Computed values

Task: estimate the DFT-LDA result for SnZn3Se3Te [P3m1].
Answer: theoretical Eg 0.22 eV

Q: What does HSE06 hybrid DFT give for NaSr2InI2Br4 [P1] (at 2 GPa)?
A: The theoretical Eg is 3.67 eV.

Q: What does MACE-MPA-0 (machine-learned potential) give for orthorhombic ZnSiN2 [Pna21] (-1% biaxial strain in the (001) plane)?
A: The total energy per atom referenced to zero strain is 2.978 meV/atom and the ⟨σ∥⟩ (tension positive) is -4.571 GPa.

Task: estimate the r²SCAN+D3(BJ) result for HfZrSnS6 [Cm].
Answer: mean interatomic distance between hafnium and its 6 nearest neighbouring atoms 2.548 Å and mean interatomic distance between zirconium and its 6 nearest neighbouring atoms 2.569 Å

Task: estimate the PET-OMat-S (machine-learned potential) result for NiAu2CuSn2 [Immm] (+0.75% uniaxial strain along [001]) (remark: without LO-TO splitting).
Answer: highest optical phonon frequency at Γ 178 cm-1

As measured, unstrained ZnTiO3 (R-3) has a static permittivity of 19 (ceramic, at 10 GHz).
Q: What does r²SCAN+D3(BJ)-ATM give for ecandrewsite (ZnTiO3) (+2.25% uniaxial strain along [0001])?
A: The static relative permittivity is 24.5.

Q: What does r2SCAN meta-GGA give for BaSr2SnN [P4/mmm]?
A: The density of electronic states g(E) within roughly 0.2 eV on either side of the Fermi level is 1.007 states/eV per atom, the direction-averaged Drude plasma frequency is 2.979 eV, the bare in-plane plasma frequency ωp,ab is 2.631 eV, the ħω_p,c is 3.575 eV, the mean ρ0 × λ over crystal directions is 19.71 10⁻¹⁶ Ω m² and the (ρλ)_ab is 23.99 10⁻¹⁶ Ω m².

Task: estimate the PBEsol+DMFT result for FePtNi [I4mm] (+2.4% biaxial strain in the (110) plane).
Answer: max. long-lived d moment (PM state) 2.622 μ_B and largest unscreened (instantaneous) d-shell local moment 2.834 μ_B